Simulation summary

ωB97M-V//ωB97X-D3(BJ) predicts that the appearance of F⁺ from gaseous PtF4 under electron impact (co-products: PtF3 + 2 e⁻) (remark: not checked against measurements) has a thermochemical threshold at 0 K of 20.30 eV.
one-shot HSE06 on r²SCAN+rVV10 orbitals and geometries gives a Pca2_1 ZrO2 (011) slab in vacuum (10 cation layers) (bare slab, polar direction along c, face labels follow the polarization of the bulk-truncated structure) (remark: not checked against measurements) a parent bulk phase energy with the monoclinic (P21/c) bulk set to zero of 62.4 meV per cation.
CCSD(T)//ωB97X-D3(BJ) gives the gas-phase electron-impact dissociative ionization e + InH3(NH3) → InH2(NH3)⁺ + H + 2e (remark: not checked against measurements) a thermochemical threshold at 0 K of 8.79 eV.
HSE06 ΔSCF on r²SCAN geometries gives an O atom (neighbours Ga at 1.89 Å (which has 4 O), Zn at 1.97 Å (5 O), Zn at 2.06 Å (4 O), In at 2.63 Å (6 O); 2.02 Å from the defect) at an O vacancy (charge +2; the missing O was bonded to 2 In and 2 Zn; nearest metals Zn at 2.0 Å, In at 2.4 Å, In at 2.4 Å, Zn at 3.0 Å and Ga at 3.4 Å) in a-InGaZnO (In:Ga:Zn = 1:1:2) (remark: not checked against measurements; a learned potential made the glass; includes a lasting rearrangement of the glass; without the cell's charged background, about 0.2 eV higher per unit of positive charge) a ΔBE(O 1s) relative to the O mean in the defect-free film of 0.19 eV.
r²SCAN predicts that a regular Si-Si bond near the interface of SiO2 on Si(001) under 1.5% biaxial tension (1.6 Å into the Si from interface 1, at a site bonded to 1 O + 3 Si) (remark: one site in one model; shallow levels aren't counted) has an equilibrium charge state for any Fermi level position in the Si gap of 0.00 e.
ωB97M-V/C-PCM//B3LYP-D4 predicts that the scission by aqueous HF2⁻ of the Hf–N bond in a Hf(OH)3-NH2 cluster modeling the oxidized surface of hafnium nitride (microsolvated by 3 extra waters, 1 mol/L etchant, metal binds the entering ligand first) (remark: this method missed its lab check; includes the metal's uptake of water; the metal may hold too few waters) has a ΔG(separated reactants → reactant complex) at 25 °C of -152.3 kJ mol⁻¹, a ΔG‡(TS1) vs. separated reactants (Hf–F formation, 25 °C) of -116.2 kJ mol⁻¹, a ΔG for forming the first intermediate, with the bond unbroken and a new non-water ligand on the metal, from the separate reactants at 25 °C of -198.0 kJ mol⁻¹, a Gibbs free energy change ΔG on going from the separated reactants to the second TS (Hf–F bond formation) at 25 °C of -136.0 kJ mol⁻¹, a G(INT2) − G(separated reactants) at 25 °C (bond intact, new non-aqua ligand on the metal) of -238.1 kJ mol⁻¹ and a ΔG(separated reactants → Hf-N cleavage TS3) at 25 °C of -173.2 kJ mol⁻¹.
HSE06-D3(BJ)//r²SCAN+rVV10 with a CCSD(T) cluster correction predicts that the reaction N-SiH2(NEt2)* + NH2 → N-SiH(NEt2)* + NH3 (hydrogen abstraction by a radical; following N-H* + SiH2(NEt2)2 → N-SiH2(NEt2)* + HNEt2; the grafted Si is bonded to one NH of the surface) on β-Si3N4(0001) with 6.0 NH2 and 6.0 NH per nm² (1.50 nm² cell) (remark: not checked against measurements; no other adsorption site was searched) has a pre-reaction adsorption energy (negative = energetically favorable) of -0.21 eV.
transition-state theory on ωB97M-V//r²SCAN+rVV10 gives the reaction O-H* + Ru(EtCp)2 → O-Ru(EtCp)* + EtCpH (Ru(EtCp)2 = bis(ethylcyclopentadienyl)ruthenium) at a full inhibitor layer of acetic acid (bound by AcOH + OH* → C2H3O2* + H2O; 6.7 per nm²), less one molecule per cell, on amorphous HfO2 with 6.7 OH per nm² (1.19 nm² cell, gas at 10 Pa) (remark: not checked against measurements; a surface atom is drawn up, over an unknown barrier; an unconfirmed saddle; one patch of a glass that a learned potential made; with estimated vibrations) an Arrhenius activation energy referenced to the adsorbed state at 250 °C of 2.88 eV, a common logarithm of the forward reaction rate coefficient (per second, from the adsorbed state) at 250 °C of -15.3 and a log10 of the reaction probability per impingement at T = 250 °C of -27.2.
ωB97X-D3(BJ) predicts that the gas-phase oxidative addition CoCp(CO) + HCl → CoHCpCl(CO) has a first reactant's Hirshfeld charge on cobalt of 0.15 e, an internuclear distance of the reacting Cl–H bond in the second reactant of 1.28 Å, a Cl–H Mayer bond order in the second reactant (reacting bond) of 0.99 and a Cl Hirshfeld charge (reactant 2) of -0.13 e.
r²SCAN gives an O atom (of a hydroxyl; neighbours Ga at 1.94 Å (which has 5 O), Ga at 2.16 Å (5 O); H at 0.978 Å; 0.98 Å from the defect) at interstitial H (charge -1; as a hydroxyl; nearest metals Ga at 2.6 Å, Ga at 2.6 Å, Ga at 2.7 Å, Ga at 2.8 Å and Ga at 2.8 Å) in amorphous indium gallium oxide with an atomic In:Ga ratio of 1:5 (remark: not checked against measurements; a learned potential made the glass; metals trap two of the electrons, and in HSE06 such forms are almost never as stable as charge +1; includes a lasting rearrangement of the glass; without the cell's charged background, about 0.2 eV higher per unit of positive charge; with the core hole its sign may differ) a ΔEB(O 1s, initial state) with respect to the pristine-film O average of -0.11 eV and an O 1s binding energy shift in the initial-state approximation, relative to the same atom without the defect of -0.12 eV.
B3LYP-D4/C-PCM with no outer waters gives [Co(C2H6O7P2)(H2O)4]⁺ dissolved in water (octahedral, singlet, ligand bound by 2 phosphoryl O, protonated at alcohol O and phosphoryl O ×2; ligand, in any protonation state: 1-hydroxyethane-1,1-diphosphonate) a highest harmonic vibrational frequency of 3775 cm⁻¹.
r²SCAN+rVV10//rev-vdW-DF2 predicts that CH3CH(CH2)CH3 adsorbed on the Al/Sc-terminated Al3Sc(111) surface (remark: the same calculation in rev-vdW-DF2 missed its lab check) has an E_f (vs. CH4(g), H2(g)) of 2.32 eV.
LAK on r²SCAN geometries gives an H atom (neighbours Ga at 1.61 Å (which has 3 O), Ga at 2.16 Å (3 O); nearest O at 2.60 and 2.69 Å) at an O vacancy holding one H (charge 0; as H on metal; the missing O was bonded to 3 Ga; nearest metals Ga at 1.8 Å, Ga at 1.9 Å, Ga at 2.1 Å, Ga at 3.1 Å and Ga at 3.3 Å) in amorphous Ga2O3 (remark: not checked against measurements; a learned potential made the glass; this form is never the stable one in HSE06) a ¹H isotropic hyperfine coupling constant of 92 MHz, an A_min(¹H) (hyperfine principal value of smallest magnitude) of 79.0 MHz, a principal hyperfine parameter Aii of ¹H (second largest in magnitude) of 81.0 MHz and a principal hyperfine parameter Aii of ¹H (largest in magnitude) of 116 MHz.
HSE predicts that H_O in a-InGaO (In:Ga = 2:1) (site-averaged, N = 4, first shell 1 In + 2 Ga, EC − EF = 0, w.r.t. ½O2 and ½H2) (remark: a learned potential made the glass; not checked against measurements) has a formation energy at charge +1 of 2.79 eV.
scalar-relativistic r²SCAN gives the isolated neutral Li–Mg diatomic system (lowest state found, φ defined by V(r) = (Z_1Z_2e²/4πε_0r)φ(r)) (remark: not checked against measurements) a screening function φ(0.25 Å) of 0.283, a screening function φ(0.3 Å) of 0.239, a screening function φ(0.35 Å) of 0.209, a screening function φ(0.4 Å) of 0.184, a screening function φ(0.45 Å) of 0.160 and a screening function φ(0.5 Å) of 0.138.
r²SCAN gives a Zn atom (neighbours O at 1.85, 1.94, 1.96 and 2.06 Å; nearest metal Zn at 2.75 Å; 4.87 Å from the defect) at an O vacancy holding one H (charge 0; as H on metal; the missing O was bonded to 2 Ga and 1 Zn; nearest metals Zn at 1.6 Å, Ga at 1.8 Å, Zn at 3.0 Å, Ga at 3.0 Å and Zn at 3.4 Å) in amorphous gallium zinc oxide with an atomic Ga:Zn ratio of 1:2 (remark: a learned potential made the glass; this form is never the stable one in HSE06) a s-orbital spin population in the atom's PAW sphere of -0.001 electrons, an α minus β p-electron population in the atom's PAW sphere of -0.001 electrons and a d component of the site-projected spin magnetisation (PAW sphere) of 0.003 electrons.
r²SCAN gives amorphous indium zinc oxide (In:Zn = 1:3 in atomic ratio) with interstitial hydrogen (model 3 (153 atoms/cell), Fermi level at EC, reservoir ½H2) (remark: a learned potential made the glass; not checked against measurements) a formation energy at the most stable site in charge state +1 of -1.78 eV and a formation energy E_f at the most favorable site for charge -1, with the -1 state restricted to the hydride of 1.06 eV.
vdW-DF2 predicts that AlMe3 adsorbed on bare β-Mo2N(001) (coverage 0.69 per nm², intact) (remark: the surface is metastable, as it has a lower form) has a shortest Al-Mo bond length between adsorbate and surface of 2.67 Å.
r²SCAN+rVV10 gives ethylenediamine adsorbed on bare Cu(111) (molecularly adsorbed at 1.14 per nm²) (remark: this method missed its lab check) a binding energy to the surface (negative if bound) of -1.44 eV.
HSE06 on r²SCAN geometries predicts that an O atom (bonded to 1 In, 1 Ga and 1 Zn; 2.77 Å from the defect) at an O vacancy holding one H (charge -1; as H on metal; the missing O was bonded to 3 In and 1 Ga; nearest metals Zn at 1.4 Å, In at 1.8 Å, In at 2.3 Å, Ga at 3.0 Å and Ga at 3.5 Å) in amorphous InGaZnO4 of low density (5.53 g/cm³) (remark: such values missed their lab check; a learned potential made the glass; metals trap two of the electrons, and in HSE06 such forms are almost never as stable as charge +1; includes a lasting rearrangement of the glass; the sign means little, as η is near 1) has a ¹⁷O quadrupolar coupling constant C_Q of -5.34 MHz.
r²SCAN predicts that an interstitial Mg atom in c-boron nitride (net charge +2 e) has an onsite force constant Φii of the magnesium atom along any direction of 48.5 eV/Å².
CCSD(T)//ωB97X-D3(BJ) gives the gas-phase ion-pair formation e⁻ + Si(OEt)2 → Si(OEt)⁺ + OEt⁻ + e⁻ (remark: not checked against measurements) a thermochemical threshold at 0 K of 9.25 eV.
r²SCAN predicts that β-Ga2O3 (C2/m) with H on 1.11% of the O sites (6.3×10²⁰ cm⁻³) (periodic array of neutral dopants, site beside 3 Ga (1 of them tetrahedral), at the undoped r2SCAN lattice, site symmetry m) (remark: not checked against measurements; another form is close in energy, and other methods may prefer it) has a mean H nearest-neighbour bond length of 2.062 Å, a minimum nearest-neighbour distance of H of 1.621 Å, a longest bond distance from H to its first coordination shell of 2.282 Å, a H off-centering distance of 0.22 Å, a mean undoped-host bond length at the substitution site of 1.909 Å and an average linear lattice expansion if the cell were free to relax of 0.138 %.
ωB97M-V/SMD//B3LYP-D4 with no outer waters gives the uncharged aqueous species [Sn(C6H4O2)(H2O)2] (distorted seesaw, singlet, ligand bound by 2 phenolic O; ligand, in any protonation state: catecholate) a Sn partial atomic charge (IAO) of 1.11 e, an intrinsic atomic orbital charge on the catecholate ligand of -1.32 e, a mean q_IAO per H₂O ligand of 0.10 e and a q_IAO(most positive H) of 0.423 e.
optB88-vdW//r²SCAN+rVV10 predicts that the reaction O-H* + B2H6 → O-BH2* + BH3* + H2 (with further changes of bonds) on amorphous Si2N2O with 1.7 NH2, 3.4 OH and 3.4 NH per nm² (1.18 nm² cell) (remark: not checked against measurements; its edge-sharing tetrahedra may be unusually reactive; one patch of a glass that a learned potential made; other bonds change too; the slab has a lower form) has a reaction energy from the separated reactants to the separated products of -0.60 eV.
harmonic transition-state theory on r²SCAN+rVV10//rev-vdW-DF2 predicts that the reaction Mo(PhEt)2* + O* → Mo(cyclo[C(CHCH3)CHCHCHCHCH])(PhEt)* + OH* on Mo(110) precovered with 9.1 O per nm² (1.75 nm² cell, PhEt: ethylbenzene) (remark: the same calculation in rev-vdW-DF2 missed its lab check on clean surfaces' barriers; includes a transfer of charge that depends on the cell, and is probably overstated; may be too fast, as any rise to the separated fragments isn't counted) has a log10(kf/s⁻¹) at 200 °C, per site at unit coverages of -9.4, a log10(kf/s⁻¹) at 300 °C, per site at unit coverages of -5.6 and a log10(kf/s⁻¹) at 400 °C, per site at unit coverages of -3.0.
RPBE on r²SCAN geometries predicts that Mn migration by the vacancy mechanism in NiAl (Pm-3m) (on Ni's site, paired with a vacancy of Ni) (remark: the same calculation in r2SCAN missed its lab check; an upper bound) has an Ea for diffusion at constant cv of 2.39 eV.
RPBE on rescaled r²SCAN geometries predicts that interstitial Cl in RuAl (Pm-3m) (under 1 bar each of HCl and H2, if no compound forms) (remark: not checked against measurements) has a log10 of the chlorine solubility (atoms per host atom) at 100 °C of -84.6, a log10 of the chlorine solubility (atoms per host atom) at 400 °C of -49.3 and a log10 of the chlorine solubility (atoms per host atom) at 800 °C of -32.8.
r²SCAN gives a substitutional Ge impurity at the La site in hexagonal lanthanum oxide (P-3m1, No. 164) (net charge +1 e) (remark: such values missed their lab check, which had only other elements) a La 3d BE(defective) − BE(pristine), initial state only, 2-atom mean for the lower-valued of 2 kinds of site at 3.4 Å from the defect centre of 0.18 eV, a La 3d BE(defective) − BE(pristine), initial state only, single atom, higher-valued of 2 kinds of site at 3.4 Å from the defect centre of 0.24 eV and an initial-state La 3d core-level shift (CLS) in binding energy vs. pristine bulk, mean over 5 atoms 4.0 Å from the defect centre of 0.22 eV.
harmonic transition-state theory on r²SCAN+rVV10//rev-vdW-DF2 gives the reaction SiF(CH3)3* → Si(CH3)3* + F* on Ru(0001) (remark: the same calculation in rev-vdW-DF2 missed its lab check on barriers; a lower path, on which other bonds change too, may exist; only an estimate, as no saddle converged) a log10 of the forward rate coefficient in s⁻¹ at 200 °C of 1.4, a log10 of the forward rate coefficient in s⁻¹ at 300 °C of 3.3, a log10 of the forward rate coefficient in s⁻¹ at 400 °C of 4.6, a lg(k_rev/s⁻¹) at 300 °C, site-normalised, unit coverages of 4.9 and a common logarithm of the reaction probability per molecule striking the surface from the gas at 300 °C of -7.0.
r²SCAN+rVV10 predicts that a shorted capacitor of monoclinic (P21/c) Hf0.5Zr0.5O2 (001) between Mo(110) electrodes (8 cation planes thick, ordered alloy, clamped to the polar phase's lattice, twofold axis a along the polar phase's long axis, bcc Mo strained to fit the film, abrupt single-domain model, at the narrower of its two interfaces) (remark: not checked against measurements) has an interlayer spacing between the last cation layer of the film and the first electrode layer of 2.72 Å, an electrode rumpling (first atomic layer) of 0.57 Å, an areal Bader charge density of the nearer half of the electrode of 1.56 e/nm², a mean Bader charge on the outermost oxygen atoms of the film of -1.27 e and a maximum protrusion of film oxygen beyond the film's outermost cations of 1.30 Å.
PBE0-D3(BJ) gives the gas-phase reaction As(NiPr2)3 → As(NiPr2)2 + NiPr2 an As-N bond distance to the departing ligand in the reactant complex of 1.854 Å, a total Mayer-Wiberg bond order to the leaving ligand of 0.88, a relaxed bond stiffness (inverse compliance) of the bond being cleaved of 267 N/m, a sum of Bader atomic charges over the leaving ligand in the reactant of -0.50 e and an electronic dissociation energy to unrelaxed fragments of 249 kJ mol⁻¹.